Computed values

a bilayer of α-In2Se3 (fourfold side up) on α-In2Se3 (fourfold side down) with its upper layer shifted 5/12 of the cell's long diagonal from AbBcA AcBbA stacking (at -2% biaxial strain, sites lettered from the bottom, anions in capitals, AbBcA BaCcB is at 1/3) was studied in r2SCAN+rVV10 (remark: not checked against measurements; a layer's own planes slip at some shifts, so it may keep its form only by symmetry), where its relative energy ΔE (reference: AbBcA BaCcB stacking) equals 9.62 meV per unit cell, its vdW gap d$_{vdW}$ (atomic plane to atomic plane) equals 3.171 Å and its electrostatic potential jump from the vacuum below to the vacuum above equals 16.3 mV.